First-principles data

DFT (r2SCAN) gives Fe at an interstitial site in wurtzite GaN (P63mc, #186) (total magnetic moment 5 μB for q = +3 and 4 μB for q = +2) (remark: one charge would lose its carrier to a band; such energies were too low in their lab check) a vertical luminescence energy for conduction-band electron capture, initial defect charge +3 of 1.96 eV and an optical ionization energy (vertical) for hole detrapping from charge +3 of 0.40 eV.
DFT (r2SCAN) gives an Al-for-C substitution in 4H-SiC (P63mc, #186) (k configuration on the C sublattice, M(q = +3) = 2 μ_B, M(q = +2) = 1 μ_B) (remark: the spin is unsure; the same atoms are lower as another defect; such energies were too low in their lab check) a vertical luminescence energy for conduction-band electron capture, initial defect charge +3 of 1.85 eV and an optical ionization energy (vertical) for hole detrapping from charge +3 of 0.75 eV.